DFT results

With harmonic transition-state theory on optB88-vdW//rev-vdW-DF2, we obtain for the reaction HCl* → Cl* + H* on Ru(0001) (remark: the same calculation in rev-vdW-DF2 missed its lab check on barriers; no saddle was found on the path) a base-10 logarithm of the forward reaction rate constant in s⁻¹ at 200 °C of 12.3, a base-10 logarithm of the forward reaction rate constant in s⁻¹ at 300 °C of 12.5, a base-10 logarithm of the forward reaction rate constant in s⁻¹ at 400 °C of 12.7, a 300 °C reverse rate constant per site at unit coverages, log10(k/s⁻¹) of -2.8 and a log10 of the probability of reaction per surface impingement from the gas at 300 °C of 0.0.
Calculations on the reaction Ti(CH3CH(CH2)CH3)(N(CH3)2)2Cl* → Ti(CH3C(CH2)CH3)(N(CH3)2)2Cl* + H* on Al-terminated Al3Ti(110) with harmonic transition-state theory on r2SCAN+rVV10//rev-vdW-DF2 (remark: the same calculation in rev-vdW-DF2 missed its lab check on barriers; may include the slab's own magnetism; further bonds break past the saddle) yield a base-10 logarithm of the forward reaction rate constant in s⁻¹ at 200 °C of 2.6, a base-10 logarithm of the forward reaction rate constant in s⁻¹ at 300 °C of 4.6, a base-10 logarithm of the forward reaction rate constant in s⁻¹ at 400 °C of 6.0 and a 300 °C reverse rate constant per site at unit coverages, log10(k/s⁻¹) of 7.0.
With harmonic transition-state theory on rev-vdW-DF2, we obtain for the bond scission of adsorbed Mo(PF₃)₂ that gives Mo(PF₃)* and PF₃* on the Si-terminated (110) surface of Mo₃Si (remark: this method missed its lab check on barriers) a base-10 logarithm of the forward reaction rate constant in s⁻¹ at 200 °C of 2.0, a base-10 logarithm of the forward reaction rate constant in s⁻¹ at 300 °C of 4.1, a base-10 logarithm of the forward reaction rate constant in s⁻¹ at 400 °C of 5.6 and a 300 °C reverse rate constant per site at unit coverages, log10(k/s⁻¹) of 4.3.
With harmonic transition-state theory on rev-vdW-DF2, we obtain for the reaction Mo(PhEt)2* → Mo(cyclo[C(CHCH3)CHCHCHCHCH])(PhEt)* + H* on Mo(110) precovered with 9.1 H per nm² (1.75 nm² cell, PhEt: ethylbenzene) (remark: this method missed its lab check on clean surfaces' barriers; may be too fast, as any rise to the separated fragments isn't counted) a base-10 logarithm of the forward reaction rate constant in s⁻¹ at 200 °C of 11.5, a base-10 logarithm of the forward reaction rate constant in s⁻¹ at 300 °C of 11.8 and a base-10 logarithm of the forward reaction rate constant in s⁻¹ at 400 °C of 12.1.
With harmonic transition-state theory on optB88-vdW//rev-vdW-DF2, we obtain for Ta(NH₂)Br* → Ta(NH)Br* + H* on the N-terminated ε-TaN(101̄1) surface (remark: the same calculation in rev-vdW-DF2 missed its lab check on barriers) a base-10 logarithm of the forward reaction rate constant in s⁻¹ at 200 °C of 5.2, a base-10 logarithm of the forward reaction rate constant in s⁻¹ at 300 °C of 6.6, a base-10 logarithm of the forward reaction rate constant in s⁻¹ at 400 °C of 7.6 and a 300 °C reverse rate constant per site at unit coverages, log10(k/s⁻¹) of -3.4.
Calculations on the reaction HF* → F* + H* on Si-terminated C54-TiSi₂(111) with harmonic transition-state theory on rev-vdW-DF2 (remark: this method missed its lab check on barriers) yield a base-10 logarithm of the forward reaction rate constant in s⁻¹ at 200 °C of 9.6, a base-10 logarithm of the forward reaction rate constant in s⁻¹ at 300 °C of 9.9, a base-10 logarithm of the forward reaction rate constant in s⁻¹ at 400 °C of 10.1, a 300 °C reverse rate constant per site at unit coverages, log10(k/s⁻¹) of 0.6 and a log10 of the probability of reaction per surface impingement from the gas at 300 °C of -2.2.
With harmonic transition-state theory on r2SCAN+rVV10//rev-vdW-DF2, we obtain for the fragmentation of surface-bound CH₂NH₂ into surface-bound CH₂ and NH₂ on the silicon-terminated (101̄1) face of MoSi₂ in its hexagonal form (remark: the same calculation in rev-vdW-DF2 missed its lab check on barriers; the surface itself rearranges) a base-10 logarithm of the forward reaction rate constant in s⁻¹ at 200 °C of 1.1, a base-10 logarithm of the forward reaction rate constant in s⁻¹ at 300 °C of 3.4 and a base-10 logarithm of the forward reaction rate constant in s⁻¹ at 400 °C of 5.0.
With harmonic transition-state theory on r2SCAN+rVV10//rev-vdW-DF2, we obtain for the bond scission of adsorbed Al(C₂H₅)₂ that gives Al(C₂H₅)* and C₂H₅* on the Al-terminated (110) surface of Al₃Ta (remark: the same calculation in rev-vdW-DF2 missed its lab check on barriers; no saddle was found on the path) a base-10 logarithm of the forward reaction rate constant in s⁻¹ at 200 °C of 10.1, a base-10 logarithm of the forward reaction rate constant in s⁻¹ at 300 °C of 10.7, a base-10 logarithm of the forward reaction rate constant in s⁻¹ at 400 °C of 11.2 and a 300 °C reverse rate constant per site at unit coverages, log10(k/s⁻¹) of 13.1.
With harmonic transition-state theory on optB88-vdW//rev-vdW-DF2, we obtain for CH₃N(CH₂)CH₃* dissociation to CH₃N(CH)CH₃* + H* at the (111) surface of rhodium (remark: the same calculation in rev-vdW-DF2 missed its lab check on barriers) a base-10 logarithm of the forward reaction rate constant in s⁻¹ at 200 °C of 8.6, a base-10 logarithm of the forward reaction rate constant in s⁻¹ at 300 °C of 9.3, a base-10 logarithm of the forward reaction rate constant in s⁻¹ at 400 °C of 9.9 and a 300 °C reverse rate constant per site at unit coverages, log10(k/s⁻¹) of 7.5.
Calculations on the reaction Al(C2H5)(EtCp)* → Al(C2H5)* + (EtCp)* on Al/Co-terminated CoAl(110) with harmonic transition-state theory on r2SCAN+rVV10//rev-vdW-DF2 (remark: the same calculation in rev-vdW-DF2 missed its lab check on barriers; the program warned about an electronic state; the saddle has no imaginary mode on a rigid slab; the energy of spin polarization is rev-vdW-DF2's; the slab's lower magnetic state isn't used) yield a base-10 logarithm of the forward reaction rate constant in s⁻¹ at 200 °C of 6.7, a base-10 logarithm of the forward reaction rate constant in s⁻¹ at 300 °C of 7.8 and a base-10 logarithm of the forward reaction rate constant in s⁻¹ at 400 °C of 8.6.
Calculations on the reaction SiH3Cl* → SiH3* + Cl* on Si-terminated PtSi(011) (axes b < a < c) with harmonic transition-state theory on rev-vdW-DF2 (remark: this method missed its lab check on barriers) yield a base-10 logarithm of the forward reaction rate constant in s⁻¹ at 200 °C of 7.3, a base-10 logarithm of the forward reaction rate constant in s⁻¹ at 300 °C of 8.1, a base-10 logarithm of the forward reaction rate constant in s⁻¹ at 400 °C of 8.6, a 300 °C reverse rate constant per site at unit coverages, log10(k/s⁻¹) of -3.4 and a log10 of the probability of reaction per surface impingement from the gas at 300 °C of -4.4.
Calculations on the reaction cyclo[CH(SiH2)CHCHCHCH]* → (Cp)* + SiH2* on Si-terminated ZrSi2(021) (axes c < a < b) with harmonic transition-state theory on optB88-vdW//rev-vdW-DF2 (remark: the same calculation in rev-vdW-DF2 missed its lab check on barriers) yield a base-10 logarithm of the forward reaction rate constant in s⁻¹ at 200 °C of 5.6, a base-10 logarithm of the forward reaction rate constant in s⁻¹ at 300 °C of 7.0, a base-10 logarithm of the forward reaction rate constant in s⁻¹ at 400 °C of 8.0 and a 300 °C reverse rate constant per site at unit coverages, log10(k/s⁻¹) of 4.2.
With harmonic transition-state theory on rev-vdW-DF2, we obtain for the reaction TiI₄* + H* → TiI₃* + HI* on the N/Ti-terminated TiN(100) surface (remark: this method missed its lab check on barriers; an adsorbed state has a lower form, perhaps behind a barrier; a lower path, on which other bonds change too, may exist; DFT didn't follow the whole path) a log₁₀(k1/s⁻¹), forward step, per site with θ = 1 for each adsorbed reactant, T = 200 °C of 7.5, a log₁₀(k1/s⁻¹), forward step, per site with θ = 1 for each adsorbed reactant, T = 300 °C of 8.3 and a log₁₀(k1/s⁻¹), forward step, per site with θ = 1 for each adsorbed reactant, T = 400 °C of 8.8.
With harmonic transition-state theory on RPBE//rev-vdW-DF2, we obtain for the surface reaction CHC(ads) → CH(ads) + C(ads) on Si-terminated IrSi(011) (lattice constants b < a < c) (remark: the barrier may be too low, as DFT didn't follow the whole path) a base-10 logarithm of the forward reaction rate constant in s⁻¹ at 200 °C of -11.9, a base-10 logarithm of the forward reaction rate constant in s⁻¹ at 300 °C of -7.5, a base-10 logarithm of the forward reaction rate constant in s⁻¹ at 400 °C of -4.3 and a 300 °C reverse rate constant per site at unit coverages, log10(k/s⁻¹) of 5.5.
With harmonic transition-state theory on optB88-vdW//rev-vdW-DF2, we obtain for I abstraction from adsorbed cyclo[CH(SiI₃)CHCHCHCH] giving adsorbed cyclo[CH(SiI₂)CHCHCHCH] and adsorbed I on Ni-terminated δ-Ni₂Si(100) (b < a < c setting) (remark: the same calculation in rev-vdW-DF2 missed its lab check on barriers) a base-10 logarithm of the forward reaction rate constant in s⁻¹ at 200 °C of 12.0, a base-10 logarithm of the forward reaction rate constant in s⁻¹ at 300 °C of 12.1, a base-10 logarithm of the forward reaction rate constant in s⁻¹ at 400 °C of 12.2, a 300 °C reverse rate constant per site at unit coverages, log10(k/s⁻¹) of -6.6 and a log10 of the probability of reaction per surface impingement from the gas at 300 °C of 0.0.
Calculations on the dissociation of SiBr₂Cl₂* into SiBrCl₂* and Br* on the Si-terminated TiSi(210) surface (lattice parameters b < c < a) with harmonic transition-state theory on RPBE//rev-vdW-DF2 (remark: the saddle is mainly another motion than the bond's breaking; the reactant is unbound in this method, so this means little) yield a base-10 logarithm of the forward reaction rate constant in s⁻¹ at 200 °C of 9.3, a base-10 logarithm of the forward reaction rate constant in s⁻¹ at 300 °C of 9.9 and a base-10 logarithm of the forward reaction rate constant in s⁻¹ at 400 °C of 10.3.
With harmonic transition-state theory on RPBE//rev-vdW-DF2, we obtain for CH₃CH(CH₃)NCHCHNC(CH)CH₃* → CH₃C(CH)NCHCHNC(CH₃)CH₃* + H* on Al/Ni-terminated NiAl(110) a base-10 logarithm of the forward reaction rate constant in s⁻¹ at 200 °C of 2.4, a base-10 logarithm of the forward reaction rate constant in s⁻¹ at 300 °C of 4.3, a base-10 logarithm of the forward reaction rate constant in s⁻¹ at 400 °C of 5.6 and a 300 °C reverse rate constant per site at unit coverages, log10(k/s⁻¹) of 3.5.
With harmonic transition-state theory on rev-vdW-DF2, we obtain for Al(N(CH₃)₂)Cl* → AlCl* + N(CH₃)₂* on the Al/Rh-terminated RhAl(110) surface (remark: this method missed its lab check on barriers) a base-10 logarithm of the forward reaction rate constant in s⁻¹ at 200 °C of 5.4, a base-10 logarithm of the forward reaction rate constant in s⁻¹ at 300 °C of 6.6, a base-10 logarithm of the forward reaction rate constant in s⁻¹ at 400 °C of 7.5 and a 300 °C reverse rate constant per site at unit coverages, log10(k/s⁻¹) of 10.6.
Calculations on the reaction Si(CH3)(OC(CF3)(CHC(CF3)(O)))* → hfac* + SiCH3* on Ir(111) (hfac: hexafluoroacetylacetonate) with harmonic transition-state theory on optB88-vdW//rev-vdW-DF2 (remark: the same calculation in rev-vdW-DF2 missed its lab check on barriers) yield a base-10 logarithm of the forward reaction rate constant in s⁻¹ at 200 °C of 7.0, a base-10 logarithm of the forward reaction rate constant in s⁻¹ at 300 °C of 8.1, a base-10 logarithm of the forward reaction rate constant in s⁻¹ at 400 °C of 9.0 and a 300 °C reverse rate constant per site at unit coverages, log10(k/s⁻¹) of 10.8.
Calculations on the reaction Si2Cl6* → SiCl2SiCl3* + Cl* on Si-terminated CoSi2(111) precovered with 2.0 Co(Cp) per nm² (A = 1.49 nm²) with harmonic transition-state theory on RPBE//rev-vdW-DF2 (remark: the barrier may be too low, as DFT didn't follow the whole path; the reactant is unbound in this method, so this means little) yield a base-10 logarithm of the forward reaction rate constant in s⁻¹ at 200 °C of 3.2, a base-10 logarithm of the forward reaction rate constant in s⁻¹ at 300 °C of 5.0 and a base-10 logarithm of the forward reaction rate constant in s⁻¹ at 400 °C of 6.2.
With harmonic transition-state theory on r2SCAN+rVV10//rev-vdW-DF2, we obtain for the reaction Al(C2H5)3Cl* + ScCp2* → Sc(C2H5)Cp2* + Al(C2H5)2Cl* on Al/Sc-terminated Al3Sc(111) (remark: the same calculation in rev-vdW-DF2 missed its lab check on barriers; close to its periodic image, so may depend on the cell's size; only an estimate, as no saddle converged) a log₁₀(k1/s⁻¹), forward step, per site with θ = 1 for each adsorbed reactant, T = 200 °C of 4.1, a log₁₀(k1/s⁻¹), forward step, per site with θ = 1 for each adsorbed reactant, T = 300 °C of 5.2, a log₁₀(k1/s⁻¹), forward step, per site with θ = 1 for each adsorbed reactant, T = 400 °C of 6.0 and a 300 °C reverse rate constant per site at unit coverages, log10(k/s⁻¹) of 3.7.
Calculations on CCCH₂O* dissociation to CH₂CC* + O* at the (111) surface of copper with harmonic transition-state theory on RPBE//rev-vdW-DF2 yield a base-10 logarithm of the forward reaction rate constant in s⁻¹ at 200 °C of 5.4, a base-10 logarithm of the forward reaction rate constant in s⁻¹ at 300 °C of 6.8, a base-10 logarithm of the forward reaction rate constant in s⁻¹ at 400 °C of 7.8 and a 300 °C reverse rate constant per site at unit coverages, log10(k/s⁻¹) of 8.9.
With harmonic transition-state theory on optB88-vdW//rev-vdW-DF2, we obtain for the reaction NH* + O* → OH* + N* on Ru/Si-terminated CsCl-type RuSi(110) (remark: the same calculation in rev-vdW-DF2 missed its lab check on barriers) a log₁₀(k1/s⁻¹), forward step, per site with θ = 1 for each adsorbed reactant, T = 200 °C of 1.6, a log₁₀(k1/s⁻¹), forward step, per site with θ = 1 for each adsorbed reactant, T = 300 °C of 3.7, a log₁₀(k1/s⁻¹), forward step, per site with θ = 1 for each adsorbed reactant, T = 400 °C of 5.1 and a 300 °C reverse rate constant per site at unit coverages, log10(k/s⁻¹) of 7.3.
With harmonic transition-state theory on rev-vdW-DF2, we obtain for Si₂(ads) → 2 Si(ads) on mixed-terminated (Al/Ir) IrAl(110) (remark: this method missed its lab check on barriers; the saddle is mainly another motion than the bond's breaking) a base-10 logarithm of the forward reaction rate constant in s⁻¹ at 200 °C of 12.0, a base-10 logarithm of the forward reaction rate constant in s⁻¹ at 300 °C of 12.1, a base-10 logarithm of the forward reaction rate constant in s⁻¹ at 400 °C of 12.2 and a 300 °C reverse rate constant per site at unit coverages, log10(k/s⁻¹) of 5.5.
With harmonic transition-state theory on optB88-vdW//rev-vdW-DF2, we obtain for CH₃OH* → CH₂OH* + H* on Ni/Si-terminated NiSi(111) (remark: the same calculation in rev-vdW-DF2 missed its lab check on barriers) a base-10 logarithm of the forward reaction rate constant in s⁻¹ at 200 °C of -3.1, a base-10 logarithm of the forward reaction rate constant in s⁻¹ at 300 °C of -0.2, a base-10 logarithm of the forward reaction rate constant in s⁻¹ at 400 °C of 1.8, a 300 °C reverse rate constant per site at unit coverages, log10(k/s⁻¹) of -4.0 and a log10 of the probability of reaction per surface impingement from the gas at 300 °C of -9.8.
Calculations on the reaction NH3* + Br* → NH2* + HBr* on Al-terminated γ-TiAl(110) with harmonic transition-state theory on optB88-vdW//rev-vdW-DF2 (remark: the same calculation in rev-vdW-DF2 missed its lab check on barriers; a lower minimum lies just before the saddle) yield a log₁₀(k1/s⁻¹), forward step, per site with θ = 1 for each adsorbed reactant, T = 200 °C of -2.1, a log₁₀(k1/s⁻¹), forward step, per site with θ = 1 for each adsorbed reactant, T = 300 °C of 0.4 and a log₁₀(k1/s⁻¹), forward step, per site with θ = 1 for each adsorbed reactant, T = 400 °C of 2.1.
With harmonic transition-state theory on rev-vdW-DF2, we obtain for CH₃CHNCH₃* → CH₃CNCH₃* + H* on the Sc/Si-terminated ScSi(010) surface (lattice constants c < a < b) (remark: this method missed its lab check on barriers; the program warned about an electronic state) a base-10 logarithm of the forward reaction rate constant in s⁻¹ at 200 °C of 7.5, a base-10 logarithm of the forward reaction rate constant in s⁻¹ at 300 °C of 8.5, a base-10 logarithm of the forward reaction rate constant in s⁻¹ at 400 °C of 9.3, a 300 °C reverse rate constant per site at unit coverages, log10(k/s⁻¹) of 6.9 and a log10 of the probability of reaction per surface impingement from the gas at 300 °C of 0.0.
Calculations on the bond scission of adsorbed Ru(CH₃)Cl₃ that gives RuCl₃* and CH₃* on the Al-terminated (100) surface of RuAl with harmonic transition-state theory on optB88-vdW//rev-vdW-DF2 (remark: the same calculation in rev-vdW-DF2 missed its lab check on barriers; further bonds break past the saddle) yield a base-10 logarithm of the forward reaction rate constant in s⁻¹ at 200 °C of 2.0, a base-10 logarithm of the forward reaction rate constant in s⁻¹ at 300 °C of 3.8 and a base-10 logarithm of the forward reaction rate constant in s⁻¹ at 400 °C of 5.2.
With harmonic transition-state theory on optB88-vdW//rev-vdW-DF2, we obtain for the conversion of surface-bound Me-amd and H₂O₂ into surface-bound HMe-amd and OOH on nickel (111) (HMe-amd: N,N'-dimethylacetamidine, Me-amd: N,N'-dimethylacetamidinate) (remark: the same calculation in rev-vdW-DF2 missed its lab check on barriers; a reactant or product has no intact minimum) a log₁₀(k1/s⁻¹), forward step, per site with θ = 1 for each adsorbed reactant, T = 200 °C of 12.5, a log₁₀(k1/s⁻¹), forward step, per site with θ = 1 for each adsorbed reactant, T = 300 °C of 12.4 and a log₁₀(k1/s⁻¹), forward step, per site with θ = 1 for each adsorbed reactant, T = 400 °C of 12.3.